Simulation summary

binary-encounter-Bethe (BEB) theory on G0W0 levels//ωB97X-D3(BJ) run on gaseous SOBr, name: bromooxosulfur (remark: not checked against measurements) finished: ionization rate constant K_iz for Maxwellian electrons at T_e = 2 eV = 2e-16 m³/s, ionization rate constant K_iz for Maxwellian electrons at T_e = 3 eV = 1.8e-15 m³/s, ionization rate constant K_iz for Maxwellian electrons at T_e = 5 eV = 1.2e-14 m³/s, ionization rate constant K_iz for Maxwellian electrons at T_e = 10 eV = 6.1e-14 m³/s
DD-RSH-CAM run on Ga7AlAs8 in F-43m, interstitial Mo, an ordered alloy finished: nearest-neighbour distance d_NN of Mo (neighbour: Ga), charge +2 = 2.57 Å, nearest-neighbour distance d_NN of Mo (neighbour: Ga), charge +1 = 2.55 Å, nearest-neighbour distance d_NN of Mo (neighbour: Ga), charge 0 = 2.54 Å
RPBE//rev-vdW-DF2 run on NiCl2 on Al/Ni-terminated NiAl(110) in the presence of preadsorbed chlorine (7.5 × 10¹⁴ atoms/cm²), slab area 0.94 × 10⁻¹⁴ cm² per cell (remark: the same calculation in rev-vdW-DF2 missed its lab check on clean surfaces; an adsorbed state may be short-lived) finished: binding energy to the surface (negative if bound) = -0.49 eV, change in E_ads with respect to the pristine surface (positive = less strongly bound) = 1.51 eV
harmonic transition-state theory on RPBE//rev-vdW-DF2 run on dissociation of adsorbed SiH2I2 into SiHI2* and H* on Si-terminated NbSi2(10-12) bearing 3.9 N(CH3)2 per nm², slab area 1.53 × 10⁻¹⁴ cm² per cell (remark: the surface itself rearranges; a bond is so stretched that an adsorbate may be little more than its pieces; the layer rearranges into a higher form than its reference, and a lower one may exist; an adsorbed state may be short-lived; only an estimate, as no saddle converged) finished: log10 of the reverse reaction rate per site in s⁻¹ at unit coverages and 300 °C = 1.3
PBEsol on HSE06 geometries run on GaN, complex of a Mn-on-Ga substitution and a Zn-on-Ga substitution (Mn_Ga–Zn_Ga), charge +1, spin 1, about Cs symmetry, nucleus: Mn with 4 N at 1.75 to 1.83 Å, part of the defect and with the most spin finished: N↑ − N↓ in the atom's Voronoi cell = 1.763 electrons
HSE06 at r2SCAN's lattice run on 4H-SiC, Cl-on-C substitution (Cl_C), 4H, q = +1, Cs symmetry (remark: the ground state's spin is unsure) finished: average distance between the defect Cl and its 3 neighbouring Si atoms in a supercell of 96 lattice sites sampled at a single k-point = 2.265 Å
RPBE run on diffusion of the interstitial Cu along the (10-12) twin boundary in WC-type TaN (remark: not checked against measurements) finished: barrier height for diffusive migration along [1-210] = 0.39 eV, barrier height for diffusive migration along [10-1-1] = 4.57 eV
r²SCAN run on amorphous ternary oxide containing gallium and zinc in a mole ratio of 5 to 1, Ga atom (bonded to 4 O and 1 H; to 4 O without the defect; 1.78 Å from the defect) at an O vacancy holding two H (charge 0; as two H on metals; the missing O was bonded to 3 Ga; nearest metals Ga at 1.7 Å, Ga at 1.9 Å, Ga at 2.0 Å, Ga at 3.2 Å and Zn at 3.2 Å) (remark: not checked against measurements; a learned potential made the glass; includes a lasting rearrangement of the glass; with the core hole its sign may differ) finished: Ga 1s BE shift (initial state only) vs. mean Ga BE of the defect-free film = 0.24 eV, Ga 1s binding energy shift without final-state effects, relative to the same atom in the absence of the defect = 0.11 eV